r2SCAN+rVV10 predicts that TiAs (Fm-3m) has an E_f of -0.98 eV per atom. Experimentally, TiAs (P63/mmc) has a formation enthalpy of -149.7 kJ/mol.

PET-MAD-S 1.6 (machine-learned potential) predicts that rock-salt AgCl (Fm-3m) has an E_f of -0.64 eV per atom. In the lab, it shows a formation enthalpy of -127.1 kJ/mol (chlorargyrite, 298.15 K).

PET-OMAD-S (machine-learned potential) predicts that ScTi6Ta (P-6m2) has an E_f of 0.06 eV per atom.

PET-MAD-S 1.6 (machine-learned potential) predicts that ordered GeS1.75Se0.25 (R3m) has an E_f of -0.27 eV per atom.

PBEsol predicts that SiO2 (C2) (remark: doubtful: it includes the strain energy of another functional's geometry) has an E_f of -2.85 eV per atom. Experiment gives SiO2 (phase not stated) a formation enthalpy of -910.7 kJ/mol (298 K).

PBEsol gives Ba2ScSbS6 (Fm-3m) (remark: doubtful: it includes the strain energy of another functional's geometry) an E_f of -1.32 eV per atom.

r2SCAN predicts that ordered Sn0.5Si0.5C4 (Cm) has an E_f of 0.77 eV per atom.

PBEsol predicts that ScAuGe (P63mc) (remark: doubtful: it includes the strain energy of another functional's geometry) has an E_f of -0.80 eV per atom.

LDA gives BiGaSe2Te (R3m) an E_f of -0.27 eV per atom.

PBE+D3(BJ) gives Sc2Bi2Te3 (R-3m) an E_f of -0.82 eV per atom.

LDA predicts that KYScTaO6 (P4mm) (remark: doubtful: it includes the strain energy of another functional's geometry) has an E_f of -3.51 eV per atom.

BLYP gives PtCoSi2 (P4/mmm) (remark: doubtful: it includes the strain energy of another functional's geometry) an E_f of 0.12 eV per atom.

PBE predicts that ordered Sc0.8Al0.2N (C2/m) (remark: doubtful: it includes the strain energy of another functional's geometry) has an E_f of -1.96 eV per atom.

WC gives CoNiSi2 (P21) (remark: doubtful: it includes the strain energy of another functional's geometry) an E_f of -0.59 eV per atom.

PBE predicts that La2ScAl3O9 (Cmmm) has an E_f of -3.12 eV per atom.

PBEsol predicts that GaBi (R-3m) has an E_f of 0.15 eV per atom.

PBEsol gives Zn8S7Se (P3m1) an E_f of -0.80 eV per atom.

optB88-vdW predicts that Hf2S3Se (Imm2) (remark: doubtful: it includes the strain energy of another functional's geometry) has an E_f of -1.53 eV per atom.

PBE predicts that RhCuAl4 (I422) has an E_f of -0.43 eV per atom.

PBE gives Cd2In2O5 (P63/mmc) an E_f of -1.28 eV per atom.

PBE+D3(BJ) gives Li2Ag4Se3 (P-3m1) an E_f of -0.27 eV per atom.

PBEsol predicts that a freestanding sheet of HgGeCl6 has an E_f of -0.74 eV per atom.

r2SCAN predicts that ordered Hg0.5Cd0.5S0.5Te0.5 (R3m) has an E_f of -0.41 eV per atom.

PET-OMat-S (machine-learned potential) predicts that Sc4Te3 (R-3m) has an E_f of -0.89 eV per atom.

PBE predicts that ordered LiTa0.5Nb0.5O3 (P4/m) has an E_f of -2.54 eV per atom.

PET-OMAD-S (machine-learned potential) predicts that Pd2InAs (Pmn21) has an E_f of -0.46 eV per atom.

r2SCAN gives wurtzite GaSb (P63mc) an E_f of -0.22 eV per atom. When GaSb (F-43m) is measured, the formation enthalpy is -41.8 kJ/mol (298 K).

PBE predicts that Nb2CN (Cmmm) (Cmmm ordered phase) (remark: doubtful: it includes the strain energy of another functional's geometry) has an E_f of -0.82 eV per atom.

PBEsol gives TaTi3Si4 (Pm) an E_f of -0.78 eV per atom.

PET-OMat-S (machine-learned potential) gives CuIn4 (I4/mmm) (remark: doubtful: it relaxed to a cell whose proportions differ from the given one's by over 8%) an E_f of 0.05 eV per atom.

PBE gives ordered AlP0.5As0.5 (R3m) an E_f of -0.55 eV per atom.

PET-OMat-S (machine-learned potential) gives IrCo2NiCu4 (P4/mmm) an E_f of 0.22 eV per atom.